Calculated properties

## (001) tetragonal yttrium oxide fluoride surface
DFT (r2SCAN) results
surface energy γ: 1.01 J m-2

## (010) K<sub>3</sub>HfBeP<sub>3</sub> surface [Pmn2<sub>1</sub>, #31]
r2SCAN+rVV10 results
surface energy γ: 0.21 J m-2

## (102) Ca<sub>6</sub>AlSbO<sub>2</sub> surface [P4/mmm, #123]
DFT (r2SCAN) results
surface energy γ: 0.90 J m-2

## CaRu2B2 [Fddd], (110) surface
DFT (r2SCAN) results
surface energy γ: 1.77 J m-2

## (331) cubic lanthanum(III) hydride surface
r2SCAN+rVV10 results
remark: perhaps lowered by a distortion
surface energy γ: 0.93 J m-2

## (101) Ba<sub>2</sub>Pt surface [Pnnm, #58]
DFT-PBE results
surface energy γ: 0.45 J m-2

## (100) Sc<sub>3</sub>TiGeAs<sub>3</sub> surface [Pm-3m, #221]
r2SCAN+rVV10 results
surface energy γ: 0.91 J m-2

## (10-10) BaPd surface [P6<sub>3</sub>/mmc, #194]
DFT-PBE results
surface energy γ: 0.49 J m-2

## (331) half-Heusler TiPtSn surface
r2SCAN+rVV10 results
remark: may be polar
surface energy γ: 2.13 J m-2

## As3BaTh2(01-13) slab [P-3m1]
DFT (r2SCAN) results
surface energy γ: 0.82 J m-2

## (211) RhAsO<sub>4</sub> surface [I4<sub>1</sub>md, #109]
r2SCAN+rVV10 results
remark: may be polar
surface energy γ: 1.50 J m-2

## (100) CsCl-type HfPt surface
DFT-PBE results
surface energy γ: 1.35 J m-2

## (110) YPdPb surface [F-43m, #216]
r2SCAN+rVV10 results
surface energy γ: 1.25 J m-2

## Os2ZrAl [Fm-3m], (210) surface
DFT (r2SCAN) results
surface energy γ: 2.49 J m-2

## Hf3Nb2Ga3 [P63/mcm], (0001) surface
DFT (r2SCAN) results
surface energy γ: 2.28 J m-2

## Ca3La8N9H2 [P-1], (130) surface
r2SCAN+rVV10 results
surface energy γ: 0.82 J m-2

## (103) GaZrSe surface [Pnma, #62]
r2SCAN+rVV10 results
surface energy γ: 0.89 J m-2

## (100) KNa<sub>2</sub>CuO<sub>2</sub> surface [I4mm, #107]
r2SCAN+rVV10 results
surface energy γ: 0.59 J m-2

## (100) rock-salt yttrium monobismuthide surface [Fm-3m, #225]
r2SCAN+rVV10 results
surface energy γ: 0.69 J m-2

## (110) Sr<sub>3</sub>Y<sub>5</sub>Pt<sub>8</sub> surface [Pm-3m, #221]
DFT (r2SCAN) results
surface energy γ: 0.89 J m-2

## Ni3Te2 [P21/m], (001) surface, no spin
DFT (r2SCAN) results
surface energy γ: 0.29 J m-2

## cubic potassium hexachlorostannate(IV), (111)-oriented surface
r2SCAN+rVV10 results
surface energy γ: 0.15 J m-2

## (2-1-11) ScTi<sub>10</sub>As<sub>12</sub> surface [P31m, #157]
DFT (r2SCAN) results
remark: perhaps lowered by a distortion
surface energy γ: 1.19 J m-2

## (001) Zr<sub>3</sub>Be<sub>4</sub>H surface [Imm2, #44]
DFT (r2SCAN) results
surface energy γ: 1.73 J m-2

## (111) L12 Pt<sub>3</sub>Zn surface
DFT (r2SCAN) results
surface energy γ: 1.55 J m-2

## LaPt [Cmcm], (010) surface
r2SCAN+rVV10 results
surface energy γ: 1.02 J m-2

## (20-21) DyNiIn surface [P-62m, #189], non-spin-polarized
DFT (r2SCAN) results
surface energy γ: 1.27 J m-2

## (001) Ba<sub>3</sub>Ir<sub>2</sub>Ga surface [Cm, #8]
DFT (r2SCAN) results
surface energy γ: 0.23 J m-2

## PrGaGe [I41md], (112) surface
DFT (r2SCAN) results
surface energy γ: 0.81 J m-2

## ThCr2Si2-type BaPd2As2 [I4/mmm], (112) surface
DFT (r2SCAN) results
surface energy γ: 0.56 J m-2

## (20-3) Pb<sub>3</sub>O<sub>2</sub>I<sub>2</sub> surface [C2/m, #12]
r2SCAN+rVV10 results
surface energy γ: 0.28 J m-2

## Li<sub>2</sub>MoO<sub>4</sub> (dilithium molybdate) [Fd-3m, #227], (110)-oriented surface
DFT (r2SCAN) results
surface energy γ: 0.53 J m-2